Simulation summary

At the DFT-PBEsol level, Sn$_3$Al$_3$Cu$_4$ (space group No. 156) (remark: doubtful) shows a density of states N(E) averaged over approximately E$_F$ ± 0.2 eV of 0.269 states/eV per atom.
According to DFT (LDA), Zn$_3$Pd$_2$Ce (space group No. 191) has a density of states N(E) averaged over approximately E$_F$ ± 0.2 eV of 1.799 states/eV per atom, a spin polarisation in the vicinity of the Fermi level of 54.99 % and a max. atomic spin moment m$_s$ of 0.586 μB.
At the r2SCAN-L level, InCuAu$_2$ (space group No. 59) shows a density of states N(E) averaged over approximately E$_F$ ± 0.2 eV of 0.302 states/eV per atom.
According to rMS-RPBEl, GaCuTe$_2$ (space group No. 6) has a density of states N(E) averaged over approximately E$_F$ ± 0.2 eV of 0.038 states/eV per atom.
According to OFR2, CuPtZr$_4$ (space group No. 97) has a density of states N(E) averaged over approximately E$_F$ ± 0.2 eV of 1.062 states/eV per atom.
According to DFT-HSE06, ordered LuTe$_{0.5}$S$_{0.5}$ (space group No. 166) has a density of states N(E) averaged over approximately E$_F$ ± 0.2 eV of 0.229 states/eV per atom, an average Fermi velocity of 4.175 10⁵ m/s, an isotropic shear modulus μ (Hill approximation) of 35.29 GPa, a Hill Young's modulus E$_H$ of 92.72 GPa, a c$_{11}$ of 126.5 GPa and a c$_{12}$ of 60.69 GPa.
According to DFT-HSE06, Zn$_4$PbS$_3$Se$_2$ (space group No. 107) has a density of states N(E) averaged over approximately E$_F$ ± 0.2 eV of 0.061 states/eV per atom.
At the DFT-PBEsol level, MoNb$_3$V$_2$C$_4$ (space group No. 156) shows a density of states N(E) averaged over approximately E$_F$ ± 0.2 eV of 0.810 states/eV per atom, a spin polarisation in the vicinity of the Fermi level of -1.88 % and a max. atomic spin moment m$_s$ of 0.193 μB.
According to DFT-r2SCAN, Zr$_2$SC (space group No. 194) (with the lattice vectors of Nb$_2$SC) has a density of states N(E) averaged over approximately E$_F$ ± 0.2 eV of 0.180 states/eV per atom.
According to r2SCAN+rVV10, ZrHf$_2$S$_3$Te$_3$ (space group No. 156) has a density of states N(E) averaged over approximately E$_F$ ± 0.2 eV of 0.225 states/eV per atom.
At the WC level, WO2 (space group Fm-3m) shows a density of states N(E) averaged over approximately E$_F$ ± 0.2 eV of 1.437 states/eV per atom, an average Fermi velocity of 2.123 10⁵ m/s and a relative energy (rutile phase = 0) of 461.6 meV atom⁻¹.
Measurements on unstrained Pd3Fe (AuCu3 type, Pm-3m) find an ordered moment of 2.73 μB (for Fe, literature value, atomic order possibly incomplete). According to DFT-HSE06, L12 Pd$_3$Fe (uniaxially strained by -2.4% along [110], zero transverse strain) has a density of states N(E) averaged over approximately E$_F$ ± 0.2 eV of 0.320 states/eV per atom, a spin polarisation in the vicinity of the Fermi level of -51.57 %, a max. atomic spin moment m$_s$ of 3.835 μB, an E$_{strain}$ of 7.901 meV atom⁻¹ and a uniaxial stress (tension positive) of -7.768 GPa.
According to DFT (LDA), Zn$_4$Ru$_2$Lu$_3$ (space group No. 12) (with the lattice vectors of La$_3$Ru$_2$Zn$_4$) has a density of states N(E) averaged over approximately E$_F$ ± 0.2 eV of 0.533 states/eV per atom.
At the revTPSS level, PdMo$_5$ (space group No. 123) shows a density of states N(E) averaged over approximately E$_F$ ± 0.2 eV of 1.050 states/eV per atom.
According to SCAN, GaAlFeTa$_6$ (space group No. 174) (+1% strain applied along the [0001] axis) has a density of states N(E) averaged over approximately E$_F$ ± 0.2 eV of 0.544 states/eV per atom.
According to DFT-PBEsol, Sn$_4$CoAuPd$_2$ (space group No. 164) has a density of states N(E) averaged over approximately E$_F$ ± 0.2 eV of 0.579 states/eV per atom.